Simulation summary

a stack of MoSe2, WSe2 and WSe2 (bottom to top) in AbA BcB CbC stacking (sites labeled bottom to top, uppercase for anions and lowercase for cations, strained to the same lattice parameter) was studied in HSE06 on r2SCAN+rVV10 geometries (remark: not checked against measurements), where its share of the conduction band minimum on layer 2 from the bottom equals 0.00 % and its share of the conduction band minimum on layer 3 from the bottom equals 0.00 %.